Simulation summary

DLPNO-CCSD(T)/CBS//B3LYP-D4 plus ωB97M-V/SMD solvation gives the attack of HF2⁻(aq) that breaks the Al–O bond of Al(OH)2(H2O)-OSi(OH)3 (a cluster representing aluminum silicate) (microsolvated by 3 extra waters, 1 mol/L etchant, metal binds the entering ligand first) (remark: this method missed its lab check; in ωB97M-V/SMD it lies below a neighboring minimum, so is no barrier from that side; includes the metal's uptake of water; the metal may hold too few waters; forms with a further bridge, which can be much lower, were left out) a ΔG‡ of TS4 (Al–O bond scission) measured from the separated reactants at 25 °C of -48.4 kJ mol⁻¹. scalar-relativistic CCSD(T) gives an isolated neutral Be–K atom pair (lowest-energy electronic solution found, head-on encounter, energy as ECM) (remark: not checked against measurements) a classical turning point at 1000 eV of 0.2764 angstrom and a classical turning point at 3000 eV of 0.1518 angstrom. rev-vdW-DF2 predicts that *CH2CHCCH2 → *CH2CCHCH + *H over Ir(111) has a length of the breaking C-H bond in the transition state of 1.50 angstrom, a ν_imag of the transition state (magnitude, slab frozen) of 755 cm-1, a transition-state net Bader charge of the adsorbate of -0.36 e and a zero-point energy correction to the forward activation energy of -0.14 eV. DD-PBE0 on HSE06 geometries predicts that the vacancy–O complex (V_Si–O_C) in 4H-SiC (4H polytype, charge -1, spin 1/2, on the hexagonal site of C and the quasi-cubic site of Si, about C1 symmetry, nucleus: Si with 4 C at 1.83 to 1.90 Å, 1.83 Å from the atom with the most spin) (remark: the isotropic part lacks core polarization) has an isotropic part of the ²⁹Si hyperfine tensor of 27.6 MHz and an axial spin-dipolar term b of the ²⁹Si A-tensor (A∥ = a_iso + 2b) of 0.81 MHz. r2SCAN gives a Zn atom (neighbours O at 1.98, 1.99 and 2.01 Å; H at 1.73 Å; nearest metal Ga at 3.13 Å; 1.73 Å from the defect) at interstitial H (charge -1; as H on metal; nearest metals Zn at 1.7 Å, Zn at 1.8 Å, Zn at 3.5 Å, Ga at 3.6 Å and In at 3.7 Å) in amorphous InGaZnO4 of low density (5.24 g/cm³) (remark: not checked against measurements; a learned potential made the glass; usually not the lowest form at this charge; includes a lasting rearrangement of the glass; without the cell's charged background, about 0.2 eV higher per unit of positive charge; with the core hole its sign may differ) an initial-state Zn 1s binding energy relative to the average for zinc in the defect-free film of -0.39 eV and an initial-state Zn 1s core-level shift (CLS) from the same atom's binding energy in the pristine structure of -0.52 eV. HSE06-D3(BJ)//r²SCAN+rVV10 predicts that the etch step (*O)2Si(CH3)2 + HF(g) + NH3(g) → (*O)2SiF(CH3) + CH4(g) + NH3(g) (HF replacing CH3, with NH3 as the proton's relay) on amorphous SiO2 with 4.1 Si-CH3 per nm² (at the Si that starts bonded to O at 1.64, O at 1.65, C at 1.84 and C at 1.85 Å, whose 1.84 Å bond breaks, 1.45 nm² cell) (remark: r2SCAN+rVV10 missed its lab check on barriers; a higher saddle may lie on the way; may include the release of crowding strain; one patch of a glass that a learned potential made; one site of one small amorphous model) has an E(TS) − E(adsorbed reactants) of 1.59 eV, a ΔE‡ measured from the separated reactants of 0.52 eV and a transition-state energy relative to the adsorbed products of 2.78 eV. transition-state theory on optB88-vdW//r²SCAN+rVV10 predicts that NH3 adsorbed on bare Mo(110) (1.12 nm² cell, gas at 10 Pa) (remark: not checked against measurements) has a log10(equilibrium coverage) of the molecularly adsorbed species at 250 °C, as a fraction of sites and with reactions neglected of -0.9. B3LYP-D4/C-PCM with no outer waters gives [Ba(C2H6O7P2)(H2O)6] in aqueous solution (distorted capped square antiprismatic, singlet, ligand bound by 1 alcohol OH and 2 phosphoryl O, protonated at coordinated alcohol O and phosphoryl O ×2; ligand, in any protonation state: 1-hydroxyethane-1,1-diphosphonate) a d(O–H) of the most positively charged hydrogen of 0.972 angstrom, a ZPE of 647.8 kJ mol⁻¹ and a Ba coordination number of 9. transition-state theory on HSE06-D3(BJ)//r²SCAN+rVV10 gives the reaction B (second layer) + Ge (top layer) → B (top layer) + Ge (second layer) (direct exchange between the top two layers; the two bonded atoms swap places directly, with no adatom or vacancy to help) on clean Ge(001)-2×1 (2.56 nm² cell) (remark: not checked against measurements; a bare dimer is flat rather than buckled in some state) a log10 of the rate constant in s⁻¹ at 300 °C of -5.8, a log10 of the rate constant in s⁻¹ at 400 °C of -2.9 and a log10 of the rate constant in s⁻¹ at 500 °C of -0.7. HSE06 + Boltzmann transport with a constant relaxation time gives CaSn3 [Pm-3m] (r2SCAN structure) (remark: the same calculation in r2SCAN missed its lab check on Hall coefficients for a constant mean free path; the lattice has imaginary phonons at 295 K in one or more functionals) a normal Hall coefficient at 295 K (low field, negative for n-type conduction) of 4.53 ×10⁻¹⁰ m³/C. r²SCAN+rVV10 predicts that CH2 adsorbed on Ru(0001), with a full layer of H in fcc hollows (coverage 0.99 per nm², intact) (remark: a bond of the surface opens) has a net atoms-in-molecules (Bader) charge on the adsorbate of -0.31 e, a change in work function on adsorption (ΔΦ) of -0.40 eV and an absolute Hirshfeld spin moment of the adsorbate of 0.00 Bohr magnetons. LAK on r²SCAN geometries predicts that an O atom (bonded to 2 In and 2 Zn; 2.53 Å from the defect) at interstitial H (charge -1; as H on metal; nearest metals In at 1.8 Å, In at 2.1 Å, Zn at 2.5 Å, Ga at 2.5 Å and Zn at 3.2 Å) in amorphous In-Ga-Zn oxide (In:Ga:Zn = 4:2:3) (remark: such values missed their lab check; a learned potential made the glass; usually not the lowest form at this charge) has a ¹⁷O quadrupole coupling constant (C_Q) of 2.55 MHz. r²SCAN+rVV10 gives HfCp(NMe2)3 adsorbed on bare rutile SnO2(110) (molecular adsorption, coverage 0.78 nm⁻²) (remark: not checked against measurements; partly dissociated, with a bond stretched by over 18%; electrons probably enter the slab's conduction band, so it's sensitive to the cell and method; a lower structure may have been missed; depends on the slab's thickness; at best metastable, as a reacted form is lower in r2SCAN+rVV10) an adsorption energy, defined as E(adsorbate/surface) − E(surface) − E(free adsorbate) of -2.72 eV. r2SCAN gives an In atom (bonded to 7 O; to 6 O without the defect; 3.46 Å from the defect) at an O vacancy holding two H (charge 0; as two H on metals; the missing O was bonded to 4 In; nearest metals In at 2.1 Å, In at 2.2 Å, In at 2.6 Å, In at 2.6 Å and In at 3.5 Å) in a-InGaO (In:Ga = 2:1) (remark: not checked against measurements; a learned potential made the glass; with the core hole its sign may differ) an initial-state In 1s binding energy relative to the average for indium in the defect-free film of 0.02 eV and an initial-state In 1s core-level shift (CLS) from the same atom's binding energy in the pristine structure of 0.00 eV. harmonic transition-state theory on rev-vdW-DF2 predicts that CO* dissociation to C* and O* on TaSi2(10-12) terminated by Si (remark: this method missed its lab check on barriers) has a decadic logarithm of the forward rate coefficient in s⁻¹ at 200 °C of 1.3, a decadic logarithm of the forward rate coefficient in s⁻¹ at 300 °C of 3.1, a decadic logarithm of the forward rate coefficient in s⁻¹ at 400 °C of 4.4 and a log10 γ at 300 °C, γ = reaction probability per gas-surface collision of -0.7. r²SCAN+rVV10 gives the reaction Si-Si + HF → Si-F + H-Si of one molecule with one Si-Si bond in silicon-rich hydrogenated amorphous silicon nitride (SiN:H) with 13% H (modelled as Si52N56H16) (at one 2.33 Å bond picked as typical, with the attacked Si bonded to 3 N and 1 Si, and the leaving Si to 2 N and 2 Si at angles of 102°, 111° and 134° to the bond, at the transition state) (remark: the glass is a bond-switching model; other bonds change too) a net Bader charge of the silicon atom under attack of 2.64 e, a q_Bader(leaving Si) of 1.83 e, a Bader charge of the molecule-derived F of -0.74 e and a partial charge (Bader) on the transferred H of -0.65 e. r²SCAN+rVV10 gives wurtzite-type Al0.75Sc0.25N with yttrium substituted on 16.7% of the cation sites ((0001) growth plane, +3% biaxial strain, disorder represented by a single quasi-random Al28Sc12Y8N48 supercell) (remark: this method missed its lab check) a high-frequency dielectric constant perpendicular to the c axis of 5.30 and an ε∞ parallel to c of 5.55. optB88-vdW//rev-vdW-DF2 predicts that the reaction Ir(EtCp)(cod)(g) + AlH3(N(CH3)3)(g) → IrAl(s) + cyclo[C(CHCH3)CHCHCHCH](g) + 5 C2H4(g) + HCN(g) + 2 H2(g) (cod: 1,5-cyclooctadiene) (remark: this method missed its lab check, putting depositions too far uphill) has a ΔEel for the reaction of 3.23 eV, a Gibbs free energy of reaction at 200 °C and 1 bar partial pressure of each gas of -2.89 eV, a Gibbs free energy of reaction at 300 °C and 1 bar partial pressure of each gas of -4.03 eV and a Gibbs free energy of reaction at 400 °C and 1 bar partial pressure of each gas of -5.16 eV. rev-vdW-DF2//r²SCAN+rVV10 predicts that the reaction SiH2(g) + H* → SiH3* (insertion in a surface bond) at a surface Si atom on H-covered Si(110) (1.25 nm² cell) (remark: not checked against measurements; a structure isn't fully relaxed) has a pre-reaction adsorption energy, negative when bound of -1.08 eV and an energy change on going from the separated reactants to the product of -2.65 eV. PBE0-D3(BJ)//ωB97X-D3(BJ) predicts that the product-side complex along the gas-phase abstraction path from TiI4 + SiCl3 to TiI3 + SiCl3I (2S+1 = 2) (remark: not checked against measurements) has a ΔH(298 K) relative to separated reactants of -113.1 kJ mol⁻¹. r2SCAN predicts that H in an interstitial position in wurtzite BeO (global-minimum configuration found for each charge state) (remark: not checked against measurements) has a relaxation volume at charge +1, Fermi level at the top of the valence band of 4.6 Å3, a relaxation volume (charge state +1, electron reservoir at the CBM) of 12.5 Å3, a biaxial strain coefficient of the formation energy ((001) plane, tensile strain positive) in charge state +1, Fermi energy at the valence-band maximum of -20 meV/% and a slope of defect formation energy vs. tensile strain, uniaxial stress along [100], charge +1, Fermi level at the valence band edge of -8 meV/%. r²SCAN+rVV10 predicts that the reaction N-H* + Hf(MeCp)2Me(OMe) → N-Hf(MeCp)2Me* + MeOH (Hf(MeCp)2Me(OMe) = methoxo(methyl)bis(methylcyclopentadienyl)hafnium) on amorphous Si3N4 with 4.3×10¹⁴ cm⁻² NH2 and 4.3×10¹⁴ cm⁻² NH (1.16 nm² surface unit cell) (remark: this method missed its lab check on barriers; its edge-sharing tetrahedra may be unusually reactive; one patch of a glass that a learned potential made; the slab has a lower form) has an ETS − EIS, with the adsorbed state as initial state (IS) of 0.96 eV and a transition-state energy referenced to the reactants at infinite separation of -0.08 eV. RPBE//rev-vdW-DF2 predicts that cyclo[C(CH2CH3)(SiI2)CHCHCHCH] adsorbed on Ni/Si-terminated NiSi(010) (axes b < a < c) (remark: the same calculation in rev-vdW-DF2 missed its lab check; some starts fell apart, so it may be short-lived) has an E_f (vs. CH4(g), SiH4(g), HI(g), H2(g)) of 5.94 eV. r2SCAN predicts that a Zn atom (neighbours O at 1.94, 2.01, 2.02 and 2.15 Å; nearest metal In at 3.02 Å; 2.1 Å from the defect) at an O vacancy (charge +1; the missing O was bonded to 1 In, 2 Ga and 1 Zn; nearest metals In at 1.8 Å, Ga at 2.1 Å, Zn at 2.1 Å, Ga at 2.2 Å and In at 3.8 Å) in amorphous 3:1:2 indium-gallium-zinc oxide (remark: a learned potential made the glass; it may ionize in a larger cell; this form is never the stable one in HSE06) has a l = 0 component of the spin population in the atom's PAW augmentation sphere of 0.003 electrons, a p-projected spin density integrated over the atomic PAW sphere of 0.002 electrons and an on-site d spin population (PAW sphere) of 0.003 electrons.